DFT results

[r2SCAN+rVV10] GaPSe₃S in P1, No. 1, at 600 K: frequency at 50% cumulative lattice thermal conductivity = 38 cm^-1, frequency at 90% cumulative lattice thermal conductivity = 83 cm^-1
[r²SCAN] CaP2S6 in C2/c, at 300 K: frequency at 50% cumulative lattice thermal conductivity = 46 cm^-1, frequency at 90% cumulative lattice thermal conductivity = 427 cm^-1
[r²SCAN] EuBi₂O₄Br in P4/mmm, No. 123, at 600 K: frequency at 50% cumulative lattice thermal conductivity = 57 cm^-1, frequency at 90% cumulative lattice thermal conductivity = 315 cm^-1
[r2SCAN+U] FeVO₄-II, at 300 K: frequency at 50% cumulative lattice thermal conductivity = 80 cm^-1, frequency at 90% cumulative lattice thermal conductivity = 234 cm^-1
[r²SCAN] Aurivillius-phase Bi₂W₂O₉ in Pbcn, No. 60, at 600 K: frequency at 50% cumulative lattice thermal conductivity = 98 cm^-1, frequency at 90% cumulative lattice thermal conductivity = 732 cm^-1
[r²SCAN] ZrSi₂ in Cmcm, No. 63, at 600 K: frequency at 50% cumulative lattice thermal conductivity = 125 cm^-1, frequency at 90% cumulative lattice thermal conductivity = 240 cm^-1
[r²SCAN] V₉S₈ in P1, No. 1, at 600 K: frequency at 50% cumulative lattice thermal conductivity = 63 cm^-1, frequency at 90% cumulative lattice thermal conductivity = 124 cm^-1
[r²SCAN] ZnScCrS₄ in Imma, No. 74, at 300 K: frequency at 50% cumulative lattice thermal conductivity = 48 cm^-1, frequency at 90% cumulative lattice thermal conductivity = 134 cm^-1
[r2SCAN+rVV10] CuSeO₃ in P2₁/c, No. 14, at 600 K: frequency at 50% cumulative lattice thermal conductivity = 49 cm^-1, frequency at 90% cumulative lattice thermal conductivity = 175 cm^-1
[r²SCAN] L12 ScAl₃, at 600 K: frequency at 50% cumulative lattice thermal conductivity = 184 cm^-1, frequency at 90% cumulative lattice thermal conductivity = 268 cm^-1
[r²SCAN] InTa₇O₁₉ in P6̄c2, No. 188, at 300 K: frequency at 50% cumulative lattice thermal conductivity = 74 cm^-1, frequency at 90% cumulative lattice thermal conductivity = 444 cm^-1
[r2SCAN+rVV10] BaGa₂Te₂S₂ in Cccm, No. 66, at 300 K: frequency at 50% cumulative lattice thermal conductivity = 37 cm^-1, frequency at 90% cumulative lattice thermal conductivity = 124 cm^-1